Computed values

## Ag3Fe(AsO4)2 in #12
r²SCAN+U results
remark: has imaginary modes
most imaginary phonon frequency: -74 cm-1
highest phonon frequency: 878 cm-1
highest longitudinal phonon frequency at gamma: 876 cm-1

## ScVO4 in P2/c, at 300 K
DFT (r2SCAN) results
median speed (heat carriers along the best direction): 3.0 km/s
median lifetime (heat carriers along the best direction): 0.72 ps

## CoPt3O6 in #65
r²SCAN+U and PBEsol+U results
static dielectric constant: 17.1

## Ba2MgC6O6N6 in #148, at a temperature of 600 K
DFT (r2SCAN) results
cubic forces at classical thermal displacements percent of harmonic: 16
four phonon percent of heat carrying phonons scattering: 13
tunnelling percent of conductivity: 20

## TaAs in #109
r²SCAN + spin-orbit coupling results
remark: The undoped crystal's own electrons and holes change the coefficient by 10 μV/K or more up to 10²⁰ per cm³ at 300 K, up to 10²⁰ at 600 K and up to 10²¹ at 900 K, and the second set's often at heavier doping and lower temperature too. Those values, of which some even have their sign reversed, hang on the overlap, and on giving electrons and holes the same relaxation time. r2SCAN can close a real gap. HSE06 gives these bands no gap
undoped Seebeck coefficient (300 K): 5 μV/K
undoped Seebeck coefficient (600 K): -17 μV/K
undoped Seebeck coefficient (900 K): -22 μV/K

## CaAl2Si6O16 in #1
DFT (r2SCAN) results
electron Frohlich coupling: 2.46
electron polaron binding: 190 meV
electron polaron mass: 0.94 m_e
hole Frohlich coupling: 11.6
mean longitudinal polar phonon: 75 meV

## La2CoMnO6 in R-3
r²SCAN+U results
mean phonon frequency (La): 125 cm-1
mean phonon frequency (Co): 239 cm-1
mean phonon frequency (Mn): 348 cm-1
mean phonon frequency (O): 388 cm-1

## h-BN, at a temperature of 300 K
r²SCAN+rVV10 results
lattice thermal conductivity within one 100 nm grain (a): 160 W/(m K)
lattice thermal conductivity within one 100 nm grain (b): 160 W/(m K)
lattice thermal conductivity within one 100 nm grain (c): 4.8 W/(m K)

## cubic double perovskite Sr2CaWO6, hole carriers
r²SCAN + spin-orbit coupling results
Seebeck coefficient at 900 K (doping 1e+18 per cm³): 852 μV/K
Seebeck coefficient at 900 K (doping 1e+19 per cm³): 654 μV/K
Seebeck coefficient at 900 K (doping 1e+20 per cm³): 456 μV/K
Seebeck coefficient at 900 K (doping 1e+21 per cm³): 257 μV/K

## K2ZnP2O7 in #136
DFT (r2SCAN) results
vibrational free energy (50 K): 81 meV/atom
vibrational free energy (100 K): 79 meV/atom
vibrational free energy (200 K): 68 meV/atom
vibrational free energy (298 K): 51 meV/atom
vibrational free energy (600 K): -37 meV/atom
vibrational free energy (1000 K): -205 meV/atom

## SrSnSi3O9 in P-6c2
DFT (r2SCAN) results
remark: signs depend on the cell's orientation
piezoelectric strain coefficient (d22): 1.0 pC/N

## Mg2Ni3Al in #166
DFT (r2SCAN) results
plasma energy (a): 3.4 eV
plasma energy (c): 5.0 eV

## ordered Ga0.5Al0.5Sb in #115
DFT (r2SCAN) results
powder d: 135 pm/V
largest d with pump and harmonic polarised alike: 185 pm/V
Miller ratio: 0.092 pm/V

## natisite-type Na2TiGeO5, electrons in the conduction band
HSE06 + spin-orbit coupling results
Seebeck coefficient at 600 K (doping 1e+18 per cm³): -794 μV/K
Seebeck coefficient at 600 K (doping 1e+19 per cm³): -596 μV/K
Seebeck coefficient at 600 K (doping 1e+20 per cm³): -398 μV/K
Seebeck coefficient at 600 K (doping 1e+21 per cm³): -203 μV/K

## BaGaF6 in #166
DFT (r2SCAN) results
remark: has imaginary modes
most imaginary phonon frequency: -42 cm-1

## KPrO2 in R-3m, holes
r²SCAN + spin-orbit coupling results
highest power factor over relaxation time (300 K): 35 ×10¹⁰ W/(m K² s)
highest power factor over relaxation time (600 K): 41 ×10¹⁰ W/(m K² s)
highest power factor over relaxation time (900 K): 41 ×10¹⁰ W/(m K² s)

## Li7VN4 in P42/nmc, holes
HSE06 + spin-orbit coupling results
Seebeck coefficient at 900 K (doping 1e+18 per cm³): 677 μV/K
Seebeck coefficient at 900 K (doping 1e+19 per cm³): 479 μV/K
Seebeck coefficient at 900 K (doping 1e+20 per cm³): 286 μV/K
Seebeck coefficient at 900 K (doping 1e+21 per cm³): 129 μV/K

## KLiHfF6 in #163
DFT (r2SCAN) results
mean on site force constant (K): 41 N/m
mean on site force constant (Li): 50 N/m
mean on site force constant (Hf): 526 N/m
mean on site force constant (F): 121 N/m

## FeIr3 in #221, at a temperature of 600 K
DFT (r2SCAN) results
frequency below which heat is carried (50%): 74 cm-1
frequency below which heat is carried (90%): 141 cm-1

## TaVC2 in R-3m
DFT (r2SCAN) results
formation energy: -0.58 eV/atom

## cubic SrF2 in Fm-3m, at 300 K
DFT (r2SCAN) results
cubic forces at classical thermal displacements percent of harmonic: 21
four phonon percent of heat carrying phonons scattering: 9
tunnelling percent of conductivity: 2

## NiP2Se6 in C2, electrons
r²SCAN + spin-orbit coupling results
remark: The undoped crystal's own electrons and holes change the coefficient by 10 μV/K or more up to 10¹⁹ per cm³ at 300 K, up to 10²⁰ at 600 K and up to 10²¹ at 900 K, and the second set's often at heavier doping and lower temperature too. Those values hang on the gap, and on giving electrons and holes the same relaxation time. r2SCAN usually makes a gap too narrow. HSE06 gives these bands a gap of 0.56 eV
Seebeck coefficient at 600 K (doping 1e+18 per cm³): -4 μV/K
Seebeck coefficient at 600 K (doping 1e+19 per cm³): -54 μV/K
Seebeck coefficient at 600 K (doping 1e+20 per cm³): -257 μV/K
Seebeck coefficient at 600 K (doping 1e+21 per cm³): -133 μV/K

## Ca6ZrO8 in #225, electrons in the conduction band
r²SCAN + spin-orbit coupling results
Seebeck coefficient at 900 K (doping 1e+18 per cm³): -708 μV/K
Seebeck coefficient at 900 K (doping 1e+19 per cm³): -510 μV/K
Seebeck coefficient at 900 K (doping 1e+20 per cm³): -314 μV/K
Seebeck coefficient at 900 K (doping 1e+21 per cm³): -136 μV/K

## TaPd in #129, at a temperature of 300 K
DFT (r2SCAN) results
remark: metallic, and in good metals electrons carry most of the heat; the lattice part leaves out scattering by electrons, so may be too high
electronic thermal conductivity by Wiedemann Franz at 300 K: 50 W/(m K)
lattice thermal conductivity: 16 W/(m K)
isotopically pure lattice thermal conductivity: 17 W/(m K)
lattice thermal conductivity in 100 nm grains: 12 W/(m K)
lattice thermal diffusivity: 6.7 mm²/s
isochoric heat capacity: 2.43 MJ/(m³ K)
heat capacity weighted anharmonic linewidth percent of frequency: 0.62